DFT results

DFT (PBEsol) run on CoFe (No. 8), under uniaxial strain of +0.8% in the [100] direction finished: net magnetic moment μ = 2.16 μ_B/atom; vs observed: unstrained CoFe (CuZn type, Pm-3m): saturation moment per atom = 2.35 μB (0 K, ordered state)
RPBE run on MnO3Sc (No. 167) finished: net magnetic moment μ = 0.80 μ_B/atom
DFT (PBE) run on AgAlCo (No. 156) finished: net magnetic moment μ = 0.37 μ_B/atom
WC run on Cu2O4Si (No. 227) finished: net magnetic moment μ = 0.28 μ_B/atom
PBE+U run on BiCoNaO4 (No. 95) finished: net magnetic moment μ = 0.21 μ_B/atom
DFT (PBE) run on FeNiPt (No. 156), -1.5% biaxial strain in (0001), no Poisson relaxation finished: net magnetic moment μ = 1.22 μ_B/atom
DFT (PBE) run on Ni4SiTb (No. 65), +1% (001) biaxial strain finished: net magnetic moment μ = 1.01 μ_B/atom
r2SCAN meta-GGA run on CoMnNiPd (No. 25) finished: net magnetic moment μ = 1.70 μ_B/atom
DFT (PBE) run on Bi2RuFeO6 (R3), +3% uniaxial strain along [0001] finished: net magnetic moment μ = 0.40 μ_B/atom
LAK run on GdYPt2Sn2 (R3m), on the lattice of GdYPt2Bi2 finished: net magnetic moment μ = 1.36 μ_B/atom
r2SCAN meta-GGA run on ordered CuFeP0.5As0.5 (No. 99) finished: net magnetic moment μ = 0.11 μ_B/atom
DFT (PBE) run on Al2LuO6Ti (No. 123), at 2.5 GPa finished: net magnetic moment μ = 0.10 μ_B/atom